Calculated properties

Within LAK, MoOBr2I2 [C2/m] (+1.5% biaxial strain in the (001) plane) is found to have an average DOS within approximately ±0.2 eV of the Fermi level of 0.236 states/eV per atom. Zr2PtPd [Cmmm] (on the lattice of Ti2PtPd) was studied in HISS, where its average DOS within approximately ±0.2 eV of the Fermi level equals 0.611 states/eV per atom and its mean magnitude of the group velocity on the Fermi surface equals 6.638 10⁵ m/s. BiIn$_2$NaI$_6$ [R3] was studied in AM05, where its bulk modulus B equals 14 GPa. SnMnZn [P4/nmm] was studied in HSE (remark: not the ground state), where its lowest zone-center optical phonon frequency (negative if imaginary) equals 66.40 cm⁻¹.